Computed values

Ba<sub>3</sub>NiO<sub>4</sub> [R-3, rhombohedral] | r2SCAN+U | n-type DOS effective mass 18 m0 | effective DOS N<sub>c</sub> (T = 300 K) 1.9e+21 cm⁻³ | energy offset of the next same-spin conduction band 0.00 eV | valence-band hole effective mass 2.4 m0 | hole density-of-states effective mass 4.5 m0 | effective density of states in the valence band at 300 K 2.4e+20 cm⁻³
Rb<sub>2</sub>NaCrI<sub>6</sub> [C2/m, monoclinic] | r2SCAN+U+rVV10 | n-type DOS effective mass 4.0 m0 | effective DOS N<sub>c</sub> (T = 300 K) 2e+20 cm⁻³ | energy offset of the next same-spin conduction band 0.19 eV | valence-band hole effective mass 1.4 m0 | hole density-of-states effective mass 2.7 m0 | effective density of states in the valence band at 300 K 1.1e+20 cm⁻³
K<sub>6</sub>Co<sub>3</sub>Cl<sub>14</sub> [P1, triclinic] | r2SCAN+U+rVV10 | n-type DOS effective mass 8.0 m0 | effective DOS N<sub>c</sub> (T = 300 K) 5.7e+20 cm⁻³ | energy offset of the next same-spin conduction band 0.35 eV | energy distance to the bottom of the conduction band of opposite spin 3.27 eV | valence-band hole effective mass 14 m0 | hole density-of-states effective mass 9.3 m0
Cs8Au3I4 [C2/m] | r2SCAN+rVV10 | n-type DOS effective mass 1.4 m0 | effective DOS N<sub>c</sub> (T = 300 K) 4.3e+19 cm⁻³ | energy offset of the next same-spin conduction band 0.07 eV | valence-band hole effective mass 3.9 m0 | hole density-of-states effective mass 4.9 m0 | effective density of states in the valence band at 300 K 2.7e+20 cm⁻³